Calculated properties

compound; symmetry; system; method; ionization energy [eV]
C1 F1 La1 N2; -; (110) slab, ≈13-Å-thick layer with the outermost F substituted by H, indices in the ordered crystal's lattice basis; GGA-PBEsol; 5.3
Al2 N4 Sc1 Y1; No. 160; (11-20) face, 6.2 Å thin film; rev-vdW-DF2; 4.1
AgPbAsS3; P21/c; (001) surface, 3.6 Å film; HSE06; 5.7
Hg1 S1 Te4 Zn4; No. 160; (11-20) face, 8.5 Å thin film; r²SCAN; 5.5
Ba2PbF6; Immm; (100) surface, 8.6 Å film; HISS; 7.3
RbInPo; Cmcm; (001) surface, 8.3 Å film; GGA-PBEsol; 3.6
Pb3 Se2 Te1; No. 164; (11-20) face, 8.8 Å thin film; LDA; 5.0
Br2 S2 Zr1; No. 12; ultrathin sheet, 2-layer; rVV10; 6.3